crystal  space group  case  theory  remark  result
ruthenium  P6₃/mmc  Se substituting for Ru at the (101̄2) coherent twin boundary  PBEsol on r2SCAN geometries  not checked against measurements; the reference site may not be converged  segregation energy at the smaller site in the fault plane (negative = bound) -1.153 eV
C_Rh in RhSi(011) (structure type MnP, Si termination, depth 0.8 Å)  -  lattice parameters b < a < c, C moves off the lattice site on relaxation  rev-vdW-DF2  this method missed its lab check on pure metals; reference state: a whole plane shifted sideways, so it may depend on the slab's size  E_seg (vs. equivalent site 3.3 Å deep, negative when this site is preferred) 0.08 eV
indium phosphide  F4̄3m  Se substituting for P at the (111) coherent twin boundary, rotational twin, charge state +1  r2SCAN (VASP)  not checked against measurements; uncertain by about 0.005 eV from the potential step across the fault  dopant segregation energy at the site closest to the fault plane, taken from the side of the polar fault with the lower dopant energy, negative values meaning segregation is favored -0.009 eV
gallium arsenide  F4̄3m  Sn substituting for Ga at the (111) coherent twin boundary, rotational twin, charge state +1  r2SCAN (VASP)  not checked against measurements; uncertain by about 0.005 eV from the potential step across the fault  dopant segregation energy at the site closest to the fault plane, taken from the side of the polar fault with the lower dopant energy, negative values meaning segregation is favored -0.028 eV
Cu  Fm-3m  interstitial H at the extrinsic stacking fault on (111)  PBEsol on r2SCAN geometries  not checked against measurements  defect–fault interaction energy at the energetically preferred fault site, negative if attractive -0.036 eV
scandium trialuminide  Pm3̄m  Mn substituting for Al at the (111) coherent twin boundary  DFT-r2SCAN  not checked against measurements  E_seg at the site nearest the fault plane, negative for binding -0.050 eV; Δγ per 1% of sites (dilute random solution estimate) -1.4 mJ/m²
InN  P63mc  Se on N's site at the inversion domain boundary of the type IDB* on (10-10), charge +1  HSE06 on r2SCAN geometries  not checked against measurements  E_seg at the site nearest the fault plane, negative for binding 0.032 eV; segregation energy at the lowest-energy site near the fault (negative = bound) -0.057 eV
gold  Fm3̄m  gallium replacing gold at the intrinsic stacking fault on the (111) plane  RPBE on rescaled r2SCAN geometries (VASP)  not checked against measurements  E_seg at the site nearest the fault plane, negative for binding -0.034 eV
boron nitride  F4̄3m  thallium replacing boron at the intrinsic stacking fault on the (111) plane, defect charge of 0  DFT-r2SCAN  not checked against measurements  E_seg at the site nearest the fault plane, negative for binding -0.566 eV; Δγ per 1% of sites (dilute random solution estimate) -14.4 mJ/m²
tantalum  Im3̄m  Sc substituting for Ta at the (112) coherent twin boundary, with an in-plane translation away from the ideal structure  RPBE on r2SCAN geometries  not checked against measurements; the reference site may not be converged  E_seg at the site nearest the fault plane, negative for binding -0.161 eV
gallium phosphide  F4̄3m  antimony replacing phosphorus at the intrinsic stacking fault on the (111) plane, defect charge of 0  PBEsol on rescaled r2SCAN geometries (VASP)  not checked against measurements  E_seg at the site nearest the fault plane, negative for binding -0.037 eV
cadmium telluride  F4̄3m  Mg substituting for Cd at the (111) coherent twin boundary, rotational twin, charge state 0  HSE06 on r2SCAN geometries  not checked against measurements  E_seg at the site nearest the fault plane, negative for binding -0.001 eV; segregation energy at the lowest-energy site near the fault (negative = bound) -0.004 eV